{"compound": "rock-salt CsI(001) surface", "system": "15.3 Å thick film", "method": "HSE06", "electron affinity [eV]": 1.25, "expt.": "CsI (Pm-3m): electron affinity 0.1 eV"}
{"compound": "Cl6LuY", "system": "S(Cl) defect in a sheet, 1 in every 24 substituted", "method": "HSE03", "electron affinity [eV]": 5.94}
{"compound": "HfZrO4", "space_group": "I-4m2", "system": "(100) surface, 8.0 Å film", "method": "HSE06@PBE", "electron affinity [eV]": 2.09}
{"compound": "trigonal GaInS2", "space_group": "P-3m1, trigonal", "system": "sheet, N = 3 layers", "method": "PBE+D3(BJ)", "remark": "doubtful", "electron affinity [eV]": 4.44}
{"compound": "Cs2S3", "space_group": "Cmc21", "system": "(100) surface, 15.1 Å film", "method": "LDA", "electron affinity [eV]": 3.04}
{"compound": "KH2N", "space_group": "P42/ncm", "system": "(100) surface, 12.4 Å film", "method": "PBEsol", "electron affinity [eV]": 1.48}
{"compound": "trigonal GaInSSe", "space_group": "P3m1, trigonal", "system": "sheet, N = 3 layers", "method": "HSE06@PBE", "remark": "doubtful", "electron affinity [eV]": 4.52}
{"compound": "ferroelectric LiNbO3", "space_group": "R3c", "system": "(11-20) surface, 5.1 Å film", "method": "HSE06@PBE", "electron affinity [eV]": 2.01, "expt.": "LiNbO3 (R3c): electron affinity 1.5 eV"}
{"compound": "GaInN2", "system": "(11-20) film, about 8 Å thick, orientation given in the ordered crystal's axes, with aluminum in place of the outermost indium", "method": "PBE0@PBE", "electron affinity [eV]": 3.88}
{"compound": "Li3N", "space_group": "P6/mmm", "system": "(10-10) surface, 12.5 Å film", "method": "HSE06@PBE", "electron affinity [eV]": 1.77}
{"compound": "FeAsS", "space_group": "P21/c", "system": "(001) surface, 5.2 Å film", "method": "PW91", "remark": "doubtful", "electron affinity [eV]": 4.64}
{"compound": "monoclinic GaTe", "space_group": "C2/m", "system": "sheet, 2 layers", "method": "PBE+D3", "remark": "doubtful: the k-mesh, or the interpolation on it, may be too coarse", "electron affinity [eV]": 3.91}
{"compound": "h-MgO", "space_group": "P63/mmc", "system": "(0001) surface, 8.5 Å film", "method": "PBEsol", "electron affinity [eV]": 2.33, "expt.": "MgO (Fm-3m): electron affinity 1 eV"}
{"compound": "hexagonal C2SiZr(10-10) surface", "space_group": "P63mc, hexagonal", "system": "5.7 Å thick film", "method": "PBEsol", "electron affinity [eV]": 2.96}
{"compound": "BeP2Sn", "system": "(110) film, about 10 Å thick, orientation given in the ordered crystal's axes, with arsenic in place of the outermost phosphorus", "method": "PBE+D3", "electron affinity [eV]": 4.60}
{"compound": "beta-N4Si3(0001) surface", "system": "7.3 Å thick film", "method": "PBE", "electron affinity [eV]": 3.80, "expt.": "N4Si3 (amorphous): electron affinity 2 eV"}
{"compound": "rhombohedral AlGaO3(0001) surface", "space_group": "R-3, rhombohedral", "system": "4.4 Å thick film", "method": "PBEsol", "electron affinity [eV]": 3.11}
{"compound": "trigonal GaInSb2(11-20) surface", "space_group": "P3m1, trigonal", "system": "8.9 Å thick film", "method": "PBEsol", "electron affinity [eV]": 3.87}
{"compound": "rhombohedral MgPbSeTe(11-20) surface", "space_group": "R3m, rhombohedral", "system": "8.5 Å thick film", "method": "HSE06", "electron affinity [eV]": 3.33}
{"compound": "cubic PdSiTi(110) surface", "space_group": "F-43m, cubic", "system": "8.2 Å thick film", "method": "PBEsol", "electron affinity [eV]": 4.05}
{"compound": "trigonal InN3Sc2(10-10) surface", "space_group": "P-3m1, trigonal", "system": "11.1 Å thick film", "method": "SCAN", "electron affinity [eV]": 3.31}
{"compound": "trigonal CdS2SeZn2(11-20) surface", "space_group": "P3m1, trigonal", "system": "3.9 Å thick film", "method": "vdW-DF", "electron affinity [eV]": 3.42}
{"compound": "orthorhombic GeSi4Sn(100) surface", "space_group": "Imm2, orthorhombic", "system": "H-terminated 8.1 Å slab", "method": "PBE", "electron affinity [eV]": 3.55}
{"compound": "orthorhombic HfO4Si(010) surface", "space_group": "Cmmm, orthorhombic", "system": "6.5 Å thick film", "method": "PBEsol", "electron affinity [eV]": 5.37}